DFT results

Compound  Symmetry  Method  Result
Ir1 Pt2 Zn1  P4/mmm  PET-MAD-S 1.6 (machine-learned potential)  modulus of rigidity (Hill average) 83.83 GPa; isotropic Young's modulus in the Voigt–Reuss–Hill (VRH) scheme 224.1 GPa; C11 293.6 GPa; C12 217.2 GPa; C13 179.0 GPa; C33 318.8 GPa
Au3 Nb1 Ta1  Cmcm  PET-OMAD-S (machine-learned potential)  modulus of rigidity (Hill average) 56.43 GPa; isotropic Young's modulus in the Voigt–Reuss–Hill (VRH) scheme 153.2 GPa; highest zone-center phonon frequency of the computed cell 191.4 1/cm; ΔH_mix relative to Nb₂Au₃ (I4/mmm) and Ta₂Au₃ (I4/mmm) -3.426 meV/atom; Poisson's ratio (Voigt–Reuss–Hill average) 0.358; polycrystalline longitudinal elastic wave velocity v_l 3.879 km s⁻¹